Experiment gives GaP (F-43m) a = 5.45 Å (zincblende, table headed low temperature) and a density of 4.1 g/cm³ (zinc blende, direct measurement).
Q: What does PBEsol give for 3C-gallium phosphide?
A: The lattice constant a is 5.435 Å, the density is 4.165 g/cm³, the mean distance to the nearest neighbour is 2.354 Å, the shortest distance from Ga to its first shell of neighbours is 2.354 Å and the longest distance from Ga to its first shell of neighbours is 2.354 Å.

When unstrained LiAl (NaTl type, Fd-3m) is measured, the band gap is 0 eV (metallic, no gap).
Task: estimate the PBEsol result for beta-lithium aluminide (+3% uniaxial strain parallel to [111]).
Answer: theoretical band gap 0.00 eV

Q: What does LDA give for YNi2P2 (I4/mmm) (remark: doubtful: it includes the strain energy of another functional's geometry)?
A: The formation energy is -1.13 eV/atom.

Task: estimate the PBEsol result for tetragonal TiZr2N3 (I4/mmm, No. 139).
Answer: formation energy -1.91 eV/atom

Q: What does PBEsol give for trigonal RuIrAlCu (P3m1, No. 156)?
A: The lowest optical phonon at the zone centre (negative if imaginary) is 94.70 cm⁻¹, the resistivity from phonons at 300 K (in the basal plane) is 25.66 μΩ cm, the resistivity from phonons at 300 K (along c) is 19.40 μΩ cm, the electron-phonon coupling constant λ is 0.392 and the electrons' mean free path at 300 K is 4.936 nm.

Task: estimate the r2SCAN result for orthorhombic ordered Si0.5Ge0.5 (Pmma, No. 51) (biaxial ε∥ = -1%, (001) plane).
Answer: volume 21.1 Å³/atom

Q: What does PBE0 give for cubic ordered AlSb0.75As0.25 (P-43m, No. 215) (remark: doubtful: it includes the strain energy of another functional's geometry)?
A: The energy of mixing from AlAs and AlSb in the F-43m structure is 28.16 meV/atom.

Task: estimate the PBE0@PBE result for tetragonal KLiS (P4/nmm, No. 129).
Answer: theoretical smallest direct gap 5.030 eV